DFT results

Within r2SCAN meta-GGA, orthorhombic GaIn8Sn2 in Immm is found to have a 5s orbital population per In atom (occupied states) of 1.3, a band center ε_5s − EF of occupied In states of -4.55 eV, a 5p orbital population per In atom (occupied states) of 1.7, a band center ε_5p − EF of occupied In states of -3.73 eV, a 4s orbital population per Ga atom (occupied states) of 1.4 and a band center ε_4s − EF of occupied Ga states of -4.97 eV.
Y4Al5Si2 in P2/m was studied in r2SCAN meta-GGA, where its interband contribution to ε2 at 0.5 eV equals 63, its interband contribution to ε2 at 0.75 eV equals 40, its interband contribution to ε2 at 1 eV equals 34, its interband contribution to ε2 at 1.25 eV equals 27, its interband contribution to ε2 at 1.5 eV equals 20 and its interband contribution to ε2 at 2 eV equals 20.
Within r2SCAN+rVV10, triclinic AgO3Se in P-1 is found to have a nearest-neighbour Se–O distance of 1.71 Å and a nearest-neighbour Ag–O distance of 2.14 Å.
Within r2SCAN+rVV10, trigonal In2Mg2S4Se in P-3m1 is found to have a formation energy from the elements of -1.12 eV/atom.
Within r2SCAN+rVV10, FrAmTe2 in R-3m is found to have a product of resistivity and electron mean free path along the least favourable axis of 198 ×10⁻¹⁶ Ω m² and a current spin polarization of 100 %.
Within r2SCAN meta-GGA, rhombohedral NiRh2Sn4 in R-3m is found to have a real relative permittivity (n² − k²) at 633 nm of 0.73 and an absorptive part ε2 of the complex permittivity for 633 nm light of 15.
YMg2Co in Cmcm was studied in r2SCAN meta-GGA, where its mean atoms-in-molecules (AIM) charge on Y equals 1.32 e, its mean atoms-in-molecules (AIM) charge on Mg equals 1.02 e and its mean atoms-in-molecules (AIM) charge on Co equals -3.36 e.
Within r2SCAN meta-GGA, orthorhombic La2Pd6Si in Immm is found to have a calculated electronic band gap of 0.00 eV.
Zr4InAsN2 in P-6m2 was studied in r2SCAN meta-GGA, where its nearest-neighbour Zr–N distance equals 2.28 Å, its nearest-neighbour Zr–As distance equals 2.71 Å and its nearest-neighbour Zr–In distance equals 3.13 Å.
HfAlSi in Cmcm was studied in r2SCAN meta-GGA, where its formation energy from the elements equals -0.51 eV/atom.
trigonal Al2Y3Zn in P-3m1 was studied in r2SCAN meta-GGA, where its reflectance (λ = 450 nm) equals 57 %, its reflectance (λ = 550 nm) equals 58 %, its reflectance (λ = 633 nm) equals 58 % and its reflectance (λ = 650 nm) equals 59 %.
La2RuZn6 in C2/m was studied in r2SCAN meta-GGA, where its interband contribution to ε2 at 3 eV equals 13 and its interband contribution to ε2 at 5 eV equals 7.6.